r2SCAN+rVV10 predicts that TiVO₃ (space group R3̄, no. 148) has a volume per atom of 10.2 Å³/atom.
HSE06 with spin-orbit coupling predicts that RbKAu₂Te₂ (space group Amm2, no. 38) has a calculated energy band gap of 2.40 eV.
r2SCAN gives CsCr₂As₂ (space group I4/mmm, no. 139) a formation energy per atom of -0.48 eV per atom.
r2SCAN+rVV10 gives TiTaTc (space group I4mm, no. 107) a formation energy per atom of -0.41 eV per atom.